Sr6AsP3 (Cm) by HSE06 (remark: doubtful: it includes the strain energy of another functional's geometry) => energy of mixing ΔE_mix (reference states: Sr3P2 and Sr3As2, both in space group P-3m1) 2.000 meV/atom